Formula; Space group; System; Theory; Result
Cd2ZnS3; P63mc; Hg-on-Zn substitution, 1 in every 6 substituted; HSE06; "calculated maximum bandgap in the neighbourhood of the Fermi energy 2.203 eV; calculated electronic gap between occupied and empty levels 2.203 eV"
N2S3Cl2; P21; sheet, 3L; r2SCAN+D4; m_h* (harmonic average over directions) 2.223 mₑ
rhombohedral NdOF(11-20) surface; R-3m; d_slab = 5.9 Å; MACE-MPA-0 (machine-learned potential); E_surf 0.99 J m-2
ordered In0.625Ga0.375Te0.5Se0.5; Cm; -; r2SCAN+D3(BJ)-ATM; E_f -0.49 eV atom⁻¹